Computed values

formula	case	functional	remark	⁷⁵As isotropic hyperfine coupling constant a_iso [MHz]	⁷⁵As dipolar hyperfine coupling A_dip (A∥ = A_iso + 2A_dip) [MHz]
GaAs	Pt on the Ga site, charge -2, spin 1/2, about Cs symmetry, nucleus: As with 4 Ga at 2.45 to 2.48 Å, 6.26 Å from the atom with the most spin, mean of 2 alike	r2SCAN on HSE06 geometries	the isotropic part lacks core polarization; in a test radical the isotropic part was over 25% off the all-electron value	53.8	8.89